1. monoclinic CoPd2NiGe4 in Pm, at p = 9 GPa: DFT (PBE) DOS near EF (about ±0.2 eV) 0.292 states/eV per atom
2. rhombohedral Hf2TiSe6 in R-3, +2.4% uniaxial deformation along [11-20], cell otherwise fixed: vdW-DF (remark: doubtful) DOS near EF (about ±0.2 eV) 0.082 states/eV per atom
3. Ag2I3 in R-3c: RPBE+D3 DOS near EF (about ±0.2 eV) 1.093 states/eV per atom
4. rhombohedral Ti5C2N3 in R-3m, fixed Zr5C2N3 cell: DFT (PBEsol) DOS near EF (about ±0.2 eV) 0.446 states/eV per atom
5. TiV2WN4 in Pmm2, -0.8% biaxial strain in the (001) plane: WC DOS near EF (about ±0.2 eV) 0.160 states/eV per atom
6. B31 nickel monosilicide, under biaxial strain of -2.4% in the (001) plane: DFT (PBEsol) DOS near EF (about ±0.2 eV) 0.289 states/eV per atom, energy difference ΔE with respect to the unstrained lattice 13.63 meV per atom, avg. in-plane stress (+ = tension) -7.637 GPa
7. ZrW2S6 in P-3m1: rev-vdW-DF2 DOS near EF (about ±0.2 eV) 0.335 states/eV per atom
8. orthorhombic NiCu3 in Pmmm, under biaxial strain of -3.6% in the (001) plane: AM05 DOS near EF (about ±0.2 eV) 0.500 states/eV per atom, average Fermi velocity 5.091 10⁵ m/s
9. rhombohedral In4NPAs2 in R3m: DFT (r2SCAN) DOS near EF (about ±0.2 eV) 0.072 states/eV per atom
10. Bi2Te3-type diindium tritelluride: DFT-LDA DOS near EF (about ±0.2 eV) 0.296 states/eV per atom
11. GdRh3B in Pm-3m: DFT (r2SCAN) DOS near EF (about ±0.2 eV) 0.478 states/eV per atom, degree of spin polarisation around EF 14.61 %, largest local spin magnetic moment μ_spin 6.833 μB
12. monoclinic MgCuZn2O4 in Cm: DFT (PBE) DOS near EF (about ±0.2 eV) 0.394 states/eV per atom, degree of spin polarisation around EF -84.62 %, largest local spin magnetic moment μ_spin 0.586 μB
13. rhombohedral Cu7Al in R-3m, under biaxial strain of -2.4% in the (11-20) plane: DFT (PBEsol) DOS near EF (about ±0.2 eV) 0.295 states/eV per atom, energy difference ΔE with respect to the unstrained lattice 10.92 meV per atom, avg. in-plane stress (+ = tension) -6.064 GPa
14. trigonal Si2SeCTe5 in P3m1, at p = 2 GPa: rev-vdW-DF2 (remark: doubtful) DOS near EF (about ±0.2 eV) 0.164 states/eV per atom
15. orthorhombic ordered Ge0.5SiSn0.5C in Imm2, at p = 9 GPa: LAK DOS near EF (about ±0.2 eV) 0.221 states/eV per atom
16. monoclinic PdPt3SiGe3 in Pm, fixed PdNi3SiGe3 cell: DFT (PBE) DOS near EF (about ±0.2 eV) 0.205 states/eV per atom
17. trigonal Pd2Cu2InSnBi2 in P3m1: r2SCAN+rVV10 DOS near EF (about ±0.2 eV) 0.341 states/eV per atom
18. WMo3N4 in P-3m1, -2.25% uniaxial strain along [0001]: revPBE DOS near EF (about ±0.2 eV) 0.374 states/eV per atom
19. TiMoSe4 in P-6m2, +2.25% shear strain between [0001] and [11-20]: PBE+D3(BJ) (remark: doubtful) DOS near EF (about ±0.2 eV) 0.230 states/eV per atom
20. trigonal AuScAsCl in P3m1, fixed AuInAsCl cell: DFT-LDA (remark: doubtful) DOS near EF (about ±0.2 eV) 0.702 states/eV per atom, average Fermi velocity 1.277 10⁵ m/s
21. B1-molybdenum mononitride in Fm-3m: DFT (PBEsol) DOS near EF (about ±0.2 eV) 0.801 states/eV per atom, average Fermi velocity 6.319 10⁵ m/s, structural energy difference relative to the P63mc form 396.2 meV per atom
22. rhombohedral La2Li3Ag in R-3m: WC DOS near EF (about ±0.2 eV) 1.148 states/eV per atom
23. hexagonal TiMoS2Te2 in P-6m2, under biaxial strain of +0.5% in the (0001) plane: DFT-LDA DOS near EF (about ±0.2 eV) 0.677 states/eV per atom, energy difference ΔE with respect to the unstrained lattice 0.387 meV per atom, avg. in-plane stress (+ = tension) 0.553 GPa
24. ScAg2Mg in Fm-3m, -3.6% biaxial strain in the (110) plane: LAK DOS near EF (about ±0.2 eV) 0.581 states/eV per atom, average Fermi velocity 5.503 10⁵ m/s